Computed values

Crystal, Space group, Case, Theory, Remark, Result
MoGa5, "C2/c, #15", "zinc on the gallium site (10-fold site), substitution level 1/30", r²SCAN, -, D(E) averaged from about 0.4 eV below to about 0.4 eV above E_F 0.235 states/eV per atom
Cu2HgSiSeSTe2, "Cm, #8", -, DFT-LDA, doubtful: it includes the strain energy of another functional's geometry, formation energy from the elements -0.19 eV atom⁻¹
MgPd5Ga, "P4/mmm, #123", "neutral palladium on the magnesium site, 28 atoms per supercell", rev-vdW-DF2, -, D(E) averaged from about 0.4 eV below to about 0.4 eV above E_F 0.783 states/eV per atom
Ca2HgBr6, "C2/m, #12", "two-dimensional crystal, 4-layer slab", r2SCAN+D3(BJ), -, electron effective mass 0.49 m_e